Compound, Space group, Theory, States at the Fermi level [per eV per atom]
Ba3Rh2In3, Cmcm, r²SCAN, 0.69
Ni₂SmSb₂, P4/nmm, r²SCAN, 0.39
AlAgCa₂, P2₁/m, r²SCAN, 0.62
BiGaPt₂, P2₁/m, r²SCAN, 0.42
CuZr₂Si₄, Cmcm, r²SCAN, 0.27
BiCu₅Sc₁₂, Immm, r²SCAN, 0.70
InAu₂Mg₃Ca₂, Cm, r²SCAN, 0.46
Sn₄Ni₄Sr₃, I4̄3m, r²SCAN, 0.24
In₆NbTi₅, Immm, r²SCAN, 0.53
Al₂Rh₃Sc, P4/mmm, r²SCAN, 0.27
Zn₂Ni₃Nb, P4/mmm, r²SCAN, 0.48
Ga₃IrLa₂, Cm, r²SCAN, 0.59
Ag₂CuPt₃, P3̄m1, r²SCAN, 0.39
Zn₄Cu₄Ca₃, Immm, r²SCAN, 0.45
Al₂Cu₂Co₂TiHf, P4̄m2, r²SCAN, 0.35
Sc4PdCu3, P4/mmm, r²SCAN, 0.68